DFT results

With WC, we obtain for ScNiGe (P63mc) (remark: doubtful: it includes the strain energy of another functional's geometry) a ΔH_f of -0.83 eV/atom.
With AM05+SOC, we obtain for MgTa₂C (P6₃/mmc) (remark: doubtful: it includes the strain energy of another functional's geometry) a ΔH_f of -0.32 eV/atom.
With LDA, we obtain for MgBi₂ (I4₁22) a ΔH_f of -0.08 eV/atom.
Calculations on Ba₂Au₃ (R3̄m) with r²SCAN+SOC yield a ΔH_f of -0.77 eV/atom.
Calculations on Rb₄H₄TeSSe₂ (Cm) with optPBE-vdW yield a ΔH_f of -0.73 eV/atom.
With BEEF-vdW, we obtain for FeGa₂S₄ (C2/m) a ΔH_f of -0.61 eV/atom.
With rVV10, we obtain for Al₂Te₂ClBr (Cm) a ΔH_f of -0.91 eV/atom.
Calculations on Sr₆SnPbNF (F4̄3m) with PBEsol+D3(BJ) yield a ΔH_f of -1.45 eV/atom.